First-principles data

## Ca4Se3Cl2 [C2/m, monoclinic]
r2SCAN+rVV10 results
electron effective mass along the b axis: 0.32 mₑ
electron effective mass at 7° from the a axis: 0.60 mₑ
effective electron mass at 7° to the ab-plane normal: 4.5 mₑ

## Sr7Ag2Al6F34 [C2/m, monoclinic]
r2SCAN results
electron effective mass along [001]: 0.79 mₑ
effective mass of electrons normal to the (100) plane: 1.4 mₑ
electron effective mass along the b axis: 1.5 mₑ

## K2CeTbTe4 [P2/m, monoclinic]
r2SCAN+rVV10 results
m_e* along a: 7.1 mₑ
electron effective mass along the b axis: 9.2 mₑ
effective mass of electrons along the ab-plane normal: 28 mₑ

## NaCeF4 [I41/amd, tetragonal]
r2SCAN+U results
electron effective mass along [001]: 31 mₑ